First-principles data

a free-standing (111) film of 5 cation layers cut from monoclinic (P21/c) Hf0.5Zr0.5O2, Hf and Zr in alternate planes, with 3 HCl taken up on each face per 49 Å² cell by r2SCAN+rVV10 (remark: not checked against measurements) => effective coordination number in cation layer 1 from the surface, averaged over both faces 6.4, effective coordination number in cation layer 2 from the surface, averaged over both faces 6.6, effective coordination number in cation layer 3 from the surface, averaged over both faces 6.7